DFT results

[GGA-PBE] monoclinic AgCuAl2 (P2/m), Ge atom occupying an Al lattice site (Ge_Al) (next to 2 Ag, 6 Al and 4 Cu), with 6.25% germanium and +2.4% equibiaxial strain parallel to (001) in the ordered crystal's frame: a = 4.741 Å, unit cell dimension b = 2.969 Å, c-axis lattice parameter = 4.845 Å, average distance from the impurity site to the 12 nearest atoms = 2.859 Å, volume change per atom = 0.209 %
[rev-vdW-DF2] rhombohedral SnBiSbTe4 (R3m): a = 4.404 Å, c-axis lattice parameter = 41.73 Å
[PBE+D3(BJ)] W2Mo2S7Se (P3m1), V substituting for Mo (next to 3 S and 3 Se), 25% V: a = 3.165 Å, c-axis lattice parameter = 24.25 Å, average distance from the impurity site to the 6 nearest atoms = 2.399 Å, volume change per atom = -0.487 %
[GGA-PBEsol] trigonal ordered W0.5Mo0.5Al5 (P312), Ga atom occupying an Al lattice site (Ga_Al) (site 5 of 5), 1-in-30 replacement: a = 4.881 Å, c-axis lattice parameter = 8.815 Å, average distance from the impurity site to the 12 nearest atoms = 2.777 Å, volume change per atom = -0.045 %
[r²SCAN+rVV10] rhombohedral PbZnS2 (R3m), As atom occupying a S lattice site (As_S) (3-fold site), 1-in-14 replacement: a = 3.903 Å, c-axis lattice parameter = 21.75 Å, average distance from the impurity site to the 3 nearest atoms = 2.452 Å, volume change per atom = 0.843 %
[GGA-PBEsol] L11 NiCu (R-3m): a = 2.473 Å, c-axis lattice parameter = 12.20 Å, crystal density = 9.422 g cm⁻³, mean distance to the closest neighbouring atom = 2.473 Å, smallest interatomic separation = 2.473 Å
[GGA-PBEsol] ZrSSe, sheet: a = 3.687 Å, unit cell dimension b = 6.378 Å, mean distance to the closest neighbouring atom = 2.578 Å, z_max − z_min of the atomic positions = 3.215 Å, average bond length from Se to its 3 closest atoms = 2.684 Å
[r²SCAN] SnGe2Si3N8 (C2): a = 9.474 Å, unit cell dimension b = 6.798 Å, c-axis lattice parameter = 6.640 Å
[GGA-PBEsol] cubic Ba2ZnTeO6 (Fm-3m): a = 8.142 Å
[GGA-PBEsol] GaAlN2 (P3m1): a = 3.146 Å, c-axis lattice parameter = 5.096 Å, crystal density = 4.741 g cm⁻³, mean distance to the closest neighbouring atom = 1.909 Å, smallest interatomic separation = 1.898 Å
[GGA-PBEsol] monoclinic Hg4Zn2Se3Te3 (Pm): a = 7.550 Å, unit cell dimension b = 4.357 Å, c-axis lattice parameter = 10.72 Å, crystal density = 7.313 g cm⁻³, mean distance to the closest neighbouring atom = 2.605 Å, angle β between the conventional lattice vectors a and c = 90.35 degrees
[GGA-PBE] Zr3TiN4 (P4/mmm), Pb substituting for Zr (site 1 of 2), under +0.75% of biaxial strain in the (001) plane, 1 in 12: a = 3.228 Å, c-axis lattice parameter = 9.128 Å, average distance from the impurity site to the 6 nearest atoms = 2.446 Å, volume change per atom = 1.273 %
[GGA-PBEsol] hexagonal Ti2TaAlC2 (P6_3mc), Nb atom occupying a Ta lattice site (Nb_Ta), 25% Nb-doped: a = 3.071 Å, c-axis lattice parameter = 18.53 Å, average distance from the impurity site to the 3 nearest atoms = 2.134 Å, volume change per atom = 0.093 %
[GGA-PBE] monoclinic ScInAl2N4 (Pm): a = 5.199 Å, unit cell dimension b = 3.314 Å, c-axis lattice parameter = 5.914 Å
[PBE+D3(BJ)] Ga4TeSeS2 (P3m1): a = 3.780 Å, c-axis lattice parameter = 15.73 Å
[rev-vdW-DF2] monoclinic nickel thiogallate (C2/m): a = 6.271 Å, unit cell dimension b = 3.613 Å, c-axis lattice parameter = 12.01 Å